DFT results

| Crystal | System | Method | Remark | q_IAO(O) in the ground state [e] |
|---|---|---|---|---|
| SiO2/Si(110) (model 2) | O atom (bonded to 2 Si at 1.60 to 1.62 Å with an angle of 138°; 4.1 Å into the amorphous SiO2 from the interface) in a stack | HSE06 | one small model of the interface | -0.93 |
| amorphous HfO2 film on amorphous SiO2 | O atom (bonded to 1 Si at 1.62 Å and 2 Hf at 2.13 to 2.32 Å; 2.4 Å from the defect's centre; 1.0 Å into the amorphous HfO2 from the interface) at an O vacancy (charge 0; 2.7 Å into the amorphous HfO2 from the interface) in a stack | HSE06 | one small model of the interface | -0.86 |
| film of HfO2 on SiO2-covered Si(001) | O atom (bonded to 1 Si at 1.60 Å and 2 Hf at 2.09 to 2.23 Å; 0.1 Å into the amorphous HfO2 from the SiO2/HfO2 interface nearest the channel's lower face) in a stack | HSE06 | one small model of the interface | -0.86 |